{"compound": "solid Al(PMe3)Cl3", "system": "molecular crystal, sp. gr. P21/m, Z(primitive) = 2", "method": "rev-vdW-DF2", "remark": "this method missed its lab check on differences between like compounds; melting and decomposition are ignored; this method overstates metal-organics' vapor pressures, on average over tenfold; this functional's sublimation energies depend on the pseudopotentials", "vapour pressure at 25 °C expressed as log₁₀(p/Pa)": -2.5, "vapour pressure at 75 °C expressed as log₁₀(p/Pa)": 0.1, "vapour pressure at 125 °C expressed as log₁₀(p/Pa)": 2.0, "vapour pressure at 175 °C expressed as log₁₀(p/Pa)": 3.5, "sublimation point at 1 Torr [K]": 401}
{"compound": "solid Co(C6H10)(C5H5) (C6H10 has SMILES C=C(C)C(=C)C)", "system": "molecular crystal, sp. gr. P21/c, Z(primitive) = 4", "method": "rev-vdW-DF2", "remark": "this method missed its lab check on differences between like compounds; melting and decomposition are ignored; this method overstates metal-organics' vapor pressures, on average over tenfold; a very soft mode may overstate the entropy and pressure; this functional's sublimation energies depend on the pseudopotentials", "vapour pressure at 0 °C expressed as log₁₀(p/Pa)": -0.2, "vapour pressure at 25 °C expressed as log₁₀(p/Pa)": 1.1, "vapour pressure at 50 °C expressed as log₁₀(p/Pa)": 2.2, "vapour pressure at 100 °C expressed as log₁₀(p/Pa)": 4.0, "sublimation point at 1 Torr [K]": 320}
{"compound": "solid W(acac)(OMe)3O", "system": "molecular crystal, sp. gr. P21/c, Z(primitive) = 4", "method": "PBE0-D4//rev-vdW-DF2", "remark": "the same calculation in rev-vdW-DF2 missed its lab check on differences between like compounds; melting and decomposition are ignored; this method overstates metal-organics' vapor pressures, on average over tenfold", "vapour pressure at 25 °C expressed as log₁₀(p/Pa)": -1.6, "vapour pressure at 75 °C expressed as log₁₀(p/Pa)": 1.1, "vapour pressure at 125 °C expressed as log₁₀(p/Pa)": 3.2, "vapour pressure at 175 °C expressed as log₁₀(p/Pa)": 4.8, "sublimation point at 1 Torr [K]": 371}
{"compound": "Al2(NiPr2)2H4 crystal", "system": "molecular crystal, sp. gr. C2/c, Z(primitive) = 2", "method": "r2SCAN-D4//rev-vdW-DF2", "remark": "the same calculation in rev-vdW-DF2 missed its lab check on differences between like compounds; melting and decomposition are ignored; this method overstates metal-organics' vapor pressures, on average over tenfold; a very soft mode may overstate the entropy and pressure", "vapour pressure at 25 °C expressed as log₁₀(p/Pa)": -1.8, "vapour pressure at 125 °C expressed as log₁₀(p/Pa)": 2.8, "vapour pressure at 175 °C expressed as log₁₀(p/Pa)": 4.3, "vapour pressure at 225 °C expressed as log₁₀(p/Pa)": 5.4, "sublimation point at 1 Torr [K]": 380}
{"compound": "Mo(C5H5)(CO)3H crystal", "system": "molecular crystal, sp. gr. P21/c, Z(primitive) = 4", "method": "rev-vdW-DF2", "remark": "this method missed its lab check on differences between like compounds; melting and decomposition are ignored; this method overstates metal-organics' vapor pressures, on average over tenfold; this functional's sublimation energies depend on the pseudopotentials", "vapour pressure at 0 °C expressed as log₁₀(p/Pa)": 0.0, "vapour pressure at 25 °C expressed as log₁₀(p/Pa)": 1.3, "vapour pressure at 50 °C expressed as log₁₀(p/Pa)": 2.4, "vapour pressure at 100 °C expressed as log₁₀(p/Pa)": 4.1, "sublimation point at 1 Torr [K]": 316}
{"compound": "solid V(acac)2O", "system": "molecular crystal, sp. gr. P-1, Z(primitive) = 2", "method": "rev-vdW-DF2", "remark": "this method missed its lab check on differences between like compounds; melting and decomposition are ignored; this method overstates metal-organics' vapor pressures, on average over tenfold; this functional's sublimation energies depend on the pseudopotentials", "vapour pressure at 25 °C expressed as log₁₀(p/Pa)": -5.8, "vapour pressure at 125 °C expressed as log₁₀(p/Pa)": 0.2, "vapour pressure at 175 °C expressed as log₁₀(p/Pa)": 2.1, "vapour pressure at 225 °C expressed as log₁₀(p/Pa)": 3.7, "sublimation point at 1 Torr [K]": 448}
{"compound": "solid C12H28GeO4 (SMILES CC(C)[O][Ge]([O]C(C)C)([O]C(C)C)[O]C(C)C)", "system": "molecular crystal, sp. gr. I41/a, Z(primitive) = 2", "method": "r2SCAN-D4//rev-vdW-DF2", "remark": "the same calculation in rev-vdW-DF2 missed its lab check on differences between like compounds; melting and decomposition are ignored", "vapour pressure at 0 °C expressed as log₁₀(p/Pa)": 1.4, "vapour pressure at 25 °C expressed as log₁₀(p/Pa)": 2.9, "vapour pressure at 50 °C expressed as log₁₀(p/Pa)": 4.1, "vapour pressure at 100 °C expressed as log₁₀(p/Pa)": 6.0, "sublimation point at 1 Torr [K]": 285}
{"compound": "solid Ga2(OtBu)6", "system": "molecular crystal, space group P-1, 1 formula unit per primitive cell, hypothetical packing copied from the In analogue, an ordered model of a disordered crystal", "method": "r2SCAN+rVV10//rev-vdW-DF2", "remark": "the same calculation in rev-vdW-DF2 missed its lab check on differences between like compounds; melting and decomposition are ignored", "vapour pressure at 25 °C expressed as log₁₀(p/Pa)": -6.5, "vapour pressure at 125 °C expressed as log₁₀(p/Pa)": -0.3, "vapour pressure at 175 °C expressed as log₁₀(p/Pa)": 1.7, "vapour pressure at 225 °C expressed as log₁₀(p/Pa)": 3.4, "sublimation point at 1 Torr [K]": 459}
{"compound": "solid Al2(C4H10NO)2(Me)4 (C4H10NO has SMILES CNCCC[O-])", "system": "molecular crystal, sp. gr. P21/c, Z(primitive) = 2", "method": "r2SCAN+rVV10//rev-vdW-DF2", "remark": "the same calculation in rev-vdW-DF2 missed its lab check on differences between like compounds; melting and decomposition are ignored", "vapour pressure at 25 °C expressed as log₁₀(p/Pa)": -5.6, "vapour pressure at 100 °C expressed as log₁₀(p/Pa)": -1.1, "vapour pressure at 150 °C expressed as log₁₀(p/Pa)": 1.0, "vapour pressure at 200 °C expressed as log₁₀(p/Pa)": 2.6, "sublimation point at 1 Torr [K]": 456}
{"compound": "ZrF4 crystal", "system": "framework structure, space group P42/m, 8 formula units per primitive cell", "method": "rev-vdW-DF2", "remark": "this method missed its lab check on differences between like compounds; melting and decomposition are ignored; this functional's sublimation energies depend on the pseudopotentials", "vapour pressure at 25 °C expressed as log₁₀(p/Pa)": -17.9, "vapour pressure at 400 °C expressed as log₁₀(p/Pa)": 0.9, "vapour pressure at 450 °C expressed as log₁₀(p/Pa)": 1.9, "vapour pressure at 500 °C expressed as log₁₀(p/Pa)": 2.8, "sublimation point at 1 Torr [K]": 733}
{"compound": "solid Sn(Me)3(OH)", "system": "chain structure, space group P21, an ordered model of a disordered crystal", "method": "rev-vdW-DF2", "remark": "this method missed its lab check on differences between like compounds; melting and decomposition are ignored; this method overstates metal-organics' vapor pressures, on average over tenfold; this functional's sublimation energies depend on the pseudopotentials", "vapour pressure at 0 °C expressed as log₁₀(p/Pa)": -0.1, "vapour pressure at 25 °C expressed as log₁₀(p/Pa)": 1.3, "vapour pressure at 50 °C expressed as log₁₀(p/Pa)": 2.5, "vapour pressure at 100 °C expressed as log₁₀(p/Pa)": 4.3, "sublimation point at 1 Torr [K]": 315}
{"compound": "ZnCl2 crystal", "system": "layered solid with P42/nmc symmetry and 2 formula units per primitive unit cell", "method": "r2SCAN+rVV10//rev-vdW-DF2", "remark": "the same calculation in rev-vdW-DF2 missed its lab check on differences between like compounds; melting and decomposition are ignored", "vapour pressure at 25 °C expressed as log₁₀(p/Pa)": -13.3, "vapour pressure at 275 °C expressed as log₁₀(p/Pa)": -1.1, "vapour pressure at 325 °C expressed as log₁₀(p/Pa)": 0.1, "vapour pressure at 375 °C expressed as log₁₀(p/Pa)": 1.1, "sublimation point at 1 Torr [K]": 709}
{"compound": "solid Zr(C4H9Se)2(C5H5)2 (C4H9Se has SMILES CC(C)(C)[Se-])", "system": "molecular solid, space group P41212, 4 formula units in the primitive cell", "method": "PBE0-D4//rev-vdW-DF2", "remark": "the same calculation in rev-vdW-DF2 missed its lab check on differences between like compounds; melting and decomposition are ignored; this method overstates metal-organics' vapor pressures, on average over tenfold", "vapour pressure at 25 °C expressed as log₁₀(p/Pa)": -3.2, "vapour pressure at 150 °C expressed as log₁₀(p/Pa)": 2.9, "vapour pressure at 200 °C expressed as log₁₀(p/Pa)": 4.4, "vapour pressure at 250 °C expressed as log₁₀(p/Pa)": 5.6, "sublimation point at 1 Torr [K]": 402}
{"compound": "Os(C5H5)2 crystal", "system": "molecular crystal, space group Pnma, 4 formula units per primitive cell, hypothetical packing copied from the Ru analogue", "method": "rev-vdW-DF2", "remark": "this method missed its lab check on differences between like compounds; melting and decomposition are ignored; this method overstates metal-organics' vapor pressures, on average over tenfold; this functional's sublimation energies depend on the pseudopotentials", "vapour pressure at 25 °C expressed as log₁₀(p/Pa)": -0.9, "vapour pressure at 50 °C expressed as log₁₀(p/Pa)": 0.3, "vapour pressure at 100 °C expressed as log₁₀(p/Pa)": 2.2, "vapour pressure at 150 °C expressed as log₁₀(p/Pa)": 3.6, "sublimation point at 1 Torr [K]": 371}
{"compound": "solid Cu(C4H2Cl6N3)2 (C4H2Cl6N3 has SMILES N=C(N=C([NH-])C(Cl)(Cl)Cl)C(Cl)(Cl)Cl)", "system": "molecular solid, space group: P-1, formula units per primitive cell: 1", "method": "PBE0-D4//rev-vdW-DF2", "remark": "the same calculation in rev-vdW-DF2 missed its lab check on differences between like compounds; melting and decomposition are ignored; this method overstates metal-organics' vapor pressures, on average over tenfold; a very soft mode may overstate the entropy and pressure", "vapour pressure at 25 °C expressed as log₁₀(p/Pa)": -8.6, "vapour pressure at 200 °C expressed as log₁₀(p/Pa)": 1.6, "vapour pressure at 250 °C expressed as log₁₀(p/Pa)": 3.3, "vapour pressure at 300 °C expressed as log₁₀(p/Pa)": 4.6, "sublimation point at 1 Torr [K]": 487}
{"compound": "solid Sn(C10H18P2) (C10H18P2 has SMILES CC(C)(C)C1=PC(C(C)(C)C)=P1)", "system": "molecular crystal, sp. gr. C2/c, Z(primitive) = 2", "method": "r2SCAN-D4//rev-vdW-DF2", "remark": "the same calculation in rev-vdW-DF2 missed its lab check on differences between like compounds; melting and decomposition are ignored; this method overstates metal-organics' vapor pressures, on average over tenfold", "vapour pressure at 25 °C expressed as log₁₀(p/Pa)": 0.0, "vapour pressure at 75 °C expressed as log₁₀(p/Pa)": 2.3, "vapour pressure at 125 °C expressed as log₁₀(p/Pa)": 3.9, "vapour pressure at 175 °C expressed as log₁₀(p/Pa)": 5.2, "sublimation point at 1 Torr [K]": 345}
{"compound": "solid Al2(dmae)2Cl4", "system": "hypothetical molecular crystal isostructural with its gallium counterpart, space group P21/c, 2 formula units per primitive cell", "method": "r2SCAN+rVV10//rev-vdW-DF2", "remark": "the same calculation in rev-vdW-DF2 missed its lab check on differences between like compounds; melting and decomposition are ignored", "vapour pressure at 25 °C expressed as log₁₀(p/Pa)": -9.8, "vapour pressure at 225 °C expressed as log₁₀(p/Pa)": 0.5, "vapour pressure at 275 °C expressed as log₁₀(p/Pa)": 1.9, "vapour pressure at 325 °C expressed as log₁₀(p/Pa)": 3.0, "sublimation point at 1 Torr [K]": 559}
{"compound": "solid Zn(hmds)2", "system": "molecular crystal, sp. gr. P21/c, Z(primitive) = 4", "method": "PBE0-D4//rev-vdW-DF2", "remark": "the same calculation in rev-vdW-DF2 missed its lab check on differences between like compounds; melting and decomposition are ignored; this method overstates metal-organics' vapor pressures, on average over tenfold; a very soft mode may overstate the entropy and pressure", "vapour pressure at 25 °C expressed as log₁₀(p/Pa)": 1.5, "vapour pressure at 75 °C expressed as log₁₀(p/Pa)": 3.9, "vapour pressure at 125 °C expressed as log₁₀(p/Pa)": 5.8, "sublimation point at 1 Torr [K]": 310}
{"compound": "solid Si3O2Cl8 (SMILES Cl[Si](Cl)(Cl)O[Si](Cl)(Cl)O[Si](Cl)(Cl)Cl)", "system": "molecular solid crystallizing in Pnma with 4 formula units in the primitive cell", "method": "PBE0-D4//rev-vdW-DF2", "remark": "the same calculation in rev-vdW-DF2 missed its lab check on differences between like compounds; melting and decomposition are ignored; a very soft mode may overstate the entropy and pressure", "vapour pressure at 0 °C expressed as log₁₀(p/Pa)": -2.2, "vapour pressure at 25 °C expressed as log₁₀(p/Pa)": -0.7, "vapour pressure at 50 °C expressed as log₁₀(p/Pa)": 0.7, "vapour pressure at 100 °C expressed as log₁₀(p/Pa)": 2.8, "sublimation point at 1 Torr [K]": 356}
{"compound": "solid Zn(C9H16NO)2 (C9H16NO has SMILES CCCCN=C(C)C=C(C)[O-])", "system": "molecular crystal, sp. gr. P-1, Z(primitive) = 2", "method": "rev-vdW-DF2", "remark": "this method missed its lab check on differences between like compounds; melting and decomposition are ignored; this method overstates metal-organics' vapor pressures, on average over tenfold; this functional's sublimation energies depend on the pseudopotentials", "vapour pressure at 25 °C expressed as log₁₀(p/Pa)": -6.0, "vapour pressure at 125 °C expressed as log₁₀(p/Pa)": 0.3, "vapour pressure at 175 °C expressed as log₁₀(p/Pa)": 2.4, "vapour pressure at 225 °C expressed as log₁₀(p/Pa)": 4.1, "sublimation point at 1 Torr [K]": 440}
{"compound": "solid In(C5H10NOS)3 (C5H10NOS has SMILES CCN(CC)C(=O)[S-])", "system": "molecular crystal, sp. gr. P-1, Z(primitive) = 2", "method": "rev-vdW-DF2", "remark": "this method missed its lab check on differences between like compounds; melting and decomposition are ignored; this method overstates metal-organics' vapor pressures, on average over tenfold; a very soft mode may overstate the entropy and pressure; this functional's sublimation energies depend on the pseudopotentials", "vapour pressure at 25 °C expressed as log₁₀(p/Pa)": -11.2, "vapour pressure at 175 °C expressed as log₁₀(p/Pa)": -0.2, "vapour pressure at 225 °C expressed as log₁₀(p/Pa)": 1.9, "vapour pressure at 275 °C expressed as log₁₀(p/Pa)": 3.7, "sublimation point at 1 Torr [K]": 504}
{"compound": "Al(C7H13N)Cl2H crystal (C7H13N: SMILES C1CN2CCC1CC2)", "system": "molecular crystal, space group P21/c, hypothetical packing copied from the Ga analogue", "method": "r2SCAN+rVV10//rev-vdW-DF2", "remark": "the same calculation in rev-vdW-DF2 missed its lab check on differences between like compounds; melting and decomposition are ignored", "vapour pressure at 25 °C expressed as log₁₀(p/Pa)": -3.5, "vapour pressure at 100 °C expressed as log₁₀(p/Pa)": 0.2, "vapour pressure at 150 °C expressed as log₁₀(p/Pa)": 1.9, "vapour pressure at 200 °C expressed as log₁₀(p/Pa)": 3.3, "sublimation point at 1 Torr [K]": 430}
{"compound": "solid Fe(tBu-amd)2", "system": "molecular crystal, space group Aea2, 2 formula units per primitive cell", "method": "PBE0-D4//rev-vdW-DF2", "remark": "the same calculation in rev-vdW-DF2 missed its lab check on differences between like compounds; melting and decomposition are ignored; this method overstates metal-organics' vapor pressures, on average over tenfold; a very soft mode may overstate the entropy and pressure", "vapour pressure at 25 °C expressed as log₁₀(p/Pa)": 2.0, "vapour pressure at 50 °C expressed as log₁₀(p/Pa)": 3.4, "vapour pressure at 100 °C expressed as log₁₀(p/Pa)": 5.6, "vapour pressure at 150 °C expressed as log₁₀(p/Pa)": 7.3, "sublimation point at 1 Torr [K]": 301}
{"compound": "solid Hf(C4H9Se)2(C5H5)2 (C4H9Se has SMILES CC(C)(C)[Se-])", "system": "molecular crystal, space group P41212, 4 formula units per primitive cell, hypothetical packing copied from the Zr analogue", "method": "r2SCAN-D4//rev-vdW-DF2", "remark": "the same calculation in rev-vdW-DF2 missed its lab check on differences between like compounds; melting and decomposition are ignored; this method overstates metal-organics' vapor pressures, on average over tenfold", "vapour pressure at 25 °C expressed as log₁₀(p/Pa)": -2.9, "vapour pressure at 150 °C expressed as log₁₀(p/Pa)": 3.1, "vapour pressure at 200 °C expressed as log₁₀(p/Pa)": 4.5, "vapour pressure at 250 °C expressed as log₁₀(p/Pa)": 5.7, "sublimation point at 1 Torr [K]": 397}
{"compound": "solid Zr2(acac)2(OiPr)6", "system": "molecular crystal, space group P-1, 1 formula unit per primitive cell", "method": "rev-vdW-DF2", "remark": "this method missed its lab check on differences between like compounds; melting and decomposition are ignored; this method overstates metal-organics' vapor pressures, on average over tenfold; the volume may be wrong, to judge by measurements; this functional's sublimation energies depend on the pseudopotentials", "vapour pressure at 25 °C expressed as log₁₀(p/Pa)": -6.0, "vapour pressure at 100 °C expressed as log₁₀(p/Pa)": -0.3, "vapour pressure at 150 °C expressed as log₁₀(p/Pa)": 2.4, "vapour pressure at 200 °C expressed as log₁₀(p/Pa)": 4.5, "sublimation point at 1 Torr [K]": 417}
{"compound": "solid Fe(C6H5O)(C5H5) (C6H5O has SMILES [O-]C=C1C=CC=C1)", "system": "molecular solid, space group P212121, 4 formula units in the primitive cell", "method": "r2SCAN+rVV10//rev-vdW-DF2", "remark": "the same calculation in rev-vdW-DF2 missed its lab check on differences between like compounds; melting and decomposition are ignored", "vapour pressure at 25 °C expressed as log₁₀(p/Pa)": -1.6, "vapour pressure at 75 °C expressed as log₁₀(p/Pa)": 0.9, "vapour pressure at 125 °C expressed as log₁₀(p/Pa)": 2.7, "sublimation point at 1 Torr [K]": 381}
{"compound": "solid SbF3", "system": "molecular crystal, space group Ama2, 2 formula units per primitive cell", "method": "PBE0-D4//rev-vdW-DF2", "remark": "the same calculation in rev-vdW-DF2 missed its lab check on differences between like compounds; melting and decomposition are ignored; the crystal's bond lengths may be wrong, to judge by measurements", "vapour pressure at 25 °C expressed as log₁₀(p/Pa)": -4.8, "vapour pressure at 150 °C expressed as log₁₀(p/Pa)": 0.8, "vapour pressure at 200 °C expressed as log₁₀(p/Pa)": 2.2, "vapour pressure at 250 °C expressed as log₁₀(p/Pa)": 3.3, "sublimation point at 1 Torr [K]": 472}
{"compound": "solid Ni(C4H7N2O2)2 (C4H7N2O2 has SMILES CC(=N[O-])C(C)=NO)", "system": "molecular crystal, space group C2/c", "method": "rev-vdW-DF2", "remark": "this method missed its lab check on differences between like compounds; melting and decomposition are ignored; this method overstates metal-organics' vapor pressures, on average over tenfold; the crystal has an imaginary mode; this functional's sublimation energies depend on the pseudopotentials", "vapour pressure at 25 °C expressed as log₁₀(p/Pa)": -9.1, "vapour pressure at 200 °C expressed as log₁₀(p/Pa)": 0.3, "vapour pressure at 250 °C expressed as log₁₀(p/Pa)": 1.8, "vapour pressure at 300 °C expressed as log₁₀(p/Pa)": 3.0, "sublimation point at 1 Torr [K]": 535}
{"compound": "solid C12H32N4Si (SMILES CC(C)N[Si](NC(C)C)(NC(C)C)NC(C)C)", "system": "molecular crystal, space group C2, 1 formula unit per primitive cell", "method": "rev-vdW-DF2", "remark": "this method missed its lab check on differences between like compounds; melting and decomposition are ignored; this functional's sublimation energies depend on the pseudopotentials", "vapour pressure at 25 °C expressed as log₁₀(p/Pa)": -3.9, "vapour pressure at 75 °C expressed as log₁₀(p/Pa)": -0.7, "vapour pressure at 125 °C expressed as log₁₀(p/Pa)": 1.7, "vapour pressure at 175 °C expressed as log₁₀(p/Pa)": 3.5, "sublimation point at 1 Torr [K]": 409}
{"compound": "Ir4F20 crystal", "system": "hypothetical molecular crystal isostructural with its rhodium counterpart, space group P21/c, 2 formula units per primitive cell", "method": "rev-vdW-DF2", "remark": "this method missed its lab check on differences between like compounds; melting and decomposition are ignored; the crystal's vibrations may need more k-points; this functional's sublimation energies depend on the pseudopotentials", "vapour pressure at 25 °C expressed as log₁₀(p/Pa)": -1.5, "vapour pressure at 50 °C expressed as log₁₀(p/Pa)": 0.1, "vapour pressure at 100 °C expressed as log₁₀(p/Pa)": 2.5, "vapour pressure at 150 °C expressed as log₁₀(p/Pa)": 4.4, "sublimation point at 1 Torr [K]": 364}
{"compound": "solid Ru(C5H5)(CO)2I", "system": "molecular crystal, space group P21/c, 4 formula units per primitive cell, an ordered model of a disordered crystal", "method": "r2SCAN+rVV10//rev-vdW-DF2", "remark": "the same calculation in rev-vdW-DF2 missed its lab check on differences between like compounds; melting and decomposition are ignored", "vapour pressure at 25 °C expressed as log₁₀(p/Pa)": -2.3, "vapour pressure at 50 °C expressed as log₁₀(p/Pa)": -0.9, "vapour pressure at 100 °C expressed as log₁₀(p/Pa)": 1.3, "vapour pressure at 150 °C expressed as log₁₀(p/Pa)": 3.0, "sublimation point at 1 Torr [K]": 397}
{"compound": "solid Zr(C7H7)2Cl2 (C7H7 has SMILES C=Cc1cc[cH-]c1)", "system": "molecular crystal, sp. gr. C2/c, Z(primitive) = 2", "method": "r2SCAN-D4//rev-vdW-DF2", "remark": "the same calculation in rev-vdW-DF2 missed its lab check on differences between like compounds; melting and decomposition are ignored; this method overstates metal-organics' vapor pressures, on average over tenfold", "vapour pressure at 25 °C expressed as log₁₀(p/Pa)": -2.7, "vapour pressure at 125 °C expressed as log₁₀(p/Pa)": 2.2, "vapour pressure at 175 °C expressed as log₁₀(p/Pa)": 3.8, "vapour pressure at 225 °C expressed as log₁₀(p/Pa)": 5.1, "sublimation point at 1 Torr [K]": 396}